r2SCAN predicts that Au6Ag in R-3 has an Au-site Vzz of 3.24 ×10²¹ V/m², an electric field gradient asymmetry η at the gold nucleus of 0.26, an absolute value of eQV_zz/h at the gold nucleus of 42.9 MHz and a highest zero-field quadrupole resonance frequency of the Au nuclei of 21.7 MHz. r2SCAN gives Ba3LaMg4 in P4/mmm an A^U of 1.8. r2SCAN with HSE06 band edges predicts that Mn incorporated on the Ga sublattice in Ga4Y2Sr6O15 in C2 (4c site (0.01, 0.51, 0.23), most favorable growth conditions for this defect) (remark: further charges may be stable) has a charge-state 0 formation energy (EF at the VB maximum) of 1.00 eV. HSE06 gives MgInF6 in Fm-3m a largest unsigned sphere-projected magnetic moment among fluorine sites of 0.17 μ_B. r2SCAN with HSE06 band edges gives Gd incorporated on the Zn sublattice in Ga3ZnON3 in P1 (1a site (0.66, 0.84, 0.75), in equilibrium with the host's decomposition products) (remark: further charges may be stable) a formation energy for EF in the middle of the band gap of 2.08 eV. HSE06 with spin–orbit coupling predicts that WMo3Te2Se6 in P3m1 has an intrinsic c-axis conductivity normalised by the relaxation time τ at 900 K of 0.0039 ×10¹⁸ per Ω m s. r2SCAN predicts that a neutral vacant Mg site in PdIr2Mg6 in P-3m1 (Wyckoff 2d, x = 1/3, y = 2/3, z = 0.43, magnesium-rich growth) (remark: ends as Pd on Mg's site, 4.5 Å from a vacancy of Pd) has a change in net magnetic moment of 0.0 μ_B. HSE06 gives Cr3CuO8 in C2/m a theoretical band gap of 0.70 eV. r2SCAN gives CuMn3Hf4 in Pmmm a Curie temperature of 786 K, a magnetic transition temperature from mean-field theory (MFT) of 1100 K, a Weiss temperature of 1100 K and a total magnon bandwidth W_mag of 550 meV. HSE06 with spin–orbit coupling predicts that hole carriers in MoW2Se4S2 in P3m1 has a highest power factor normalised by the relaxation time at 600 K with a Seebeck coefficient of magnitude no less than 100 microvolts per K of 6.6 ×10¹⁰ W/(m K² s) and a highest power factor normalised by the relaxation time at 900 K with a Seebeck coefficient of magnitude no less than 100 microvolts per K of 16 ×10¹⁰ W/(m K² s). r2SCAN predicts that Y3Ir2Ge2 in Pbcm has an Ir-site Vzz of 29.1 ×10²¹ V/m², an electric field gradient asymmetry η at the iridium nucleus of 0.18, an absolute value of eQV_zz/h at the iridium nucleus of 573 MHz and a highest zero-field quadrupole resonance frequency of the Ir nuclei of 288 MHz. r2SCAN+rVV10 gives PaHgRbCl6 in P-31c an absolute value of eQV_zz/h at the mercury nucleus of 22.1 MHz and a highest zero-field quadrupole resonance frequency of the Hg nuclei of 11.0 MHz.